DFT results

With r2SCAN+rVV10, we obtain for GeTeSe glass (atomic ratio Ge:Te:Se = 17:33:50) (remark: a learned potential made the glass; this method failed its lab check; its conductivities tend to be low) a thermal conductivity at 100 K from Allen-Feldman theory of 0.119 W/mK, a thermal conductivity at 150 K from Allen-Feldman theory of 0.124 W/mK, a thermal conductivity at 200 K from Allen-Feldman theory of 0.126 W/mK, a thermal conductivity at 250 K from Allen-Feldman theory of 0.127 W/mK, a thermal conductivity at 400 K from Allen-Feldman theory of 0.128 W/mK and a thermal conductivity at 500 K from Allen-Feldman theory of 0.129 W/mK.

Calculations on amorphous As22In18Se60 with r2SCAN+rVV10 (remark: a learned potential made the glass; this method failed its lab check; its conductivities tend to be low) yield a thermal conductivity at 600 K from Allen-Feldman theory of 0.172 W/mK.

Calculations on amorphous Sb17Te51Se32 with r2SCAN+rVV10 (remark: a learned potential made the glass; this method failed its lab check; its conductivities tend to be low) yield a thermal conductivity at 600 K from Allen-Feldman theory of 0.157 W/mK.

With r2SCAN+rVV10, we obtain for Al18.2Si13.8Zr4.4O63.6 glass (remark: a learned potential made the glass; this method failed its lab check; its conductivities tend to be low) a thermal conductivity at 100 K from Allen-Feldman theory of 0.430 W/mK, a thermal conductivity at 150 K from Allen-Feldman theory of 0.635 W/mK, a thermal conductivity at 200 K from Allen-Feldman theory of 0.786 W/mK, a thermal conductivity at 250 K from Allen-Feldman theory of 0.896 W/mK, a thermal conductivity at 400 K from Allen-Feldman theory of 1.09 W/mK and a thermal conductivity at 500 K from Allen-Feldman theory of 1.15 W/mK.

Calculations on Si23.4Ba14.9O61.7 glass with r2SCAN+rVV10 (remark: a learned potential made the glass; this method failed its lab check; its conductivities tend to be low) yield a thermal conductivity at 600 K from Allen-Feldman theory of 0.576 W/mK.

Calculations on Si–Y–O–N glass (24.6 at.% Si, 14.4 at.% Y, 41.5 at.% O and 19.5 at.% N) with r2SCAN+rVV10 (remark: a learned potential made the glass; this method failed its lab check; its conductivities tend to be low) yield a thermal conductivity at 600 K from Allen-Feldman theory of 0.962 W/mK.

Calculations on Ta15.2Nb9.1Bi6.1O69.7 glass with r2SCAN+rVV10 (remark: a learned potential made the glass; this method failed its lab check; its conductivities tend to be low) yield a thermal conductivity at 100 K from Allen-Feldman theory of 0.327 W/mK, a thermal conductivity at 150 K from Allen-Feldman theory of 0.436 W/mK, a thermal conductivity at 200 K from Allen-Feldman theory of 0.514 W/mK, a thermal conductivity at 250 K from Allen-Feldman theory of 0.571 W/mK, a thermal conductivity at 400 K from Allen-Feldman theory of 0.668 W/mK and a thermal conductivity at 500 K from Allen-Feldman theory of 0.700 W/mK.

Calculations on La17.4Nb16.1O66.4 glass with r2SCAN+rVV10 (remark: a learned potential made the glass; this method failed its lab check; its conductivities tend to be low) yield a thermal conductivity at 100 K from Allen-Feldman theory of 0.378 W/mK, a thermal conductivity at 150 K from Allen-Feldman theory of 0.501 W/mK, a thermal conductivity at 200 K from Allen-Feldman theory of 0.589 W/mK, a thermal conductivity at 250 K from Allen-Feldman theory of 0.652 W/mK, a thermal conductivity at 400 K from Allen-Feldman theory of 0.752 W/mK and a thermal conductivity at 500 K from Allen-Feldman theory of 0.784 W/mK.

Calculations on Ta16Ti6.4Ge6.1Hf2.1O69.3 glass with r2SCAN+rVV10 (remark: a learned potential made the glass; this method failed its lab check; its conductivities tend to be low) yield a thermal conductivity at 100 K from Allen-Feldman theory of 0.354 W/mK, a thermal conductivity at 150 K from Allen-Feldman theory of 0.480 W/mK, a thermal conductivity at 200 K from Allen-Feldman theory of 0.571 W/mK, a thermal conductivity at 250 K from Allen-Feldman theory of 0.639 W/mK, a thermal conductivity at 400 K from Allen-Feldman theory of 0.758 W/mK and a thermal conductivity at 500 K from Allen-Feldman theory of 0.798 W/mK.

With r2SCAN+rVV10, we obtain for GeTe glass (atomic ratio Ge:Te = 12:88) (remark: a learned potential made the glass; this method failed its lab check; its conductivities tend to be low) a thermal conductivity at 600 K from Allen-Feldman theory of 0.136 W/mK.

With r2SCAN+rVV10, we obtain for Zr14Hf10.7Si8.7O66.7 glass (remark: a learned potential made the glass; this method failed its lab check; its conductivities tend to be low) a thermal conductivity at 100 K from Allen-Feldman theory of 0.383 W/mK, a thermal conductivity at 150 K from Allen-Feldman theory of 0.534 W/mK, a thermal conductivity at 200 K from Allen-Feldman theory of 0.644 W/mK, a thermal conductivity at 250 K from Allen-Feldman theory of 0.723 W/mK, a thermal conductivity at 400 K from Allen-Feldman theory of 0.856 W/mK and a thermal conductivity at 500 K from Allen-Feldman theory of 0.899 W/mK.

With r2SCAN+rVV10, we obtain for Hf–Ba–Al–O–N glass (27.1 at.% Hf, 7.6 at.% Ba, 5.2 at.% Al, 41.5 at.% O and 18.7 at.% N) (remark: a learned potential made the glass; this method failed its lab check; its conductivities tend to be low) a thermal conductivity at 100 K from Allen-Feldman theory of 0.334 W/mK, a thermal conductivity at 150 K from Allen-Feldman theory of 0.438 W/mK, a thermal conductivity at 200 K from Allen-Feldman theory of 0.519 W/mK, a thermal conductivity at 250 K from Allen-Feldman theory of 0.578 W/mK, a thermal conductivity at 400 K from Allen-Feldman theory of 0.677 W/mK and a thermal conductivity at 500 K from Allen-Feldman theory of 0.709 W/mK.

With r2SCAN+rVV10, we obtain for SiSe glass (atomic ratio Si:Se = 44:56) (remark: a learned potential made the glass; this method failed its lab check; its conductivities tend to be low) a thermal conductivity at 600 K from Allen-Feldman theory of 0.193 W/mK.

Calculations on Al27.7Ge10.2O62 glass with r2SCAN+rVV10 (remark: a learned potential made the glass; this method failed its lab check; its conductivities tend to be low) yield a thermal conductivity at 100 K from Allen-Feldman theory of 0.485 W/mK, a thermal conductivity at 150 K from Allen-Feldman theory of 0.738 W/mK, a thermal conductivity at 200 K from Allen-Feldman theory of 0.930 W/mK, a thermal conductivity at 250 K from Allen-Feldman theory of 1.07 W/mK, a thermal conductivity at 400 K from Allen-Feldman theory of 1.31 W/mK and a thermal conductivity at 500 K from Allen-Feldman theory of 1.39 W/mK.

With r2SCAN+rVV10, we obtain for In27.1W6.6Zn2.9O63.4 glass (remark: a learned potential made the glass; this method failed its lab check; its conductivities tend to be low) a thermal conductivity at 600 K from Allen-Feldman theory of 0.803 W/mK.

Calculations on GeSbTeS glass (atomic ratio Ge:Sb:Te:S = 5:18:19:58) with r2SCAN+rVV10 (remark: a learned potential made the glass; this method failed its lab check; its conductivities tend to be low) yield a thermal conductivity at 600 K from Allen-Feldman theory of 0.165 W/mK.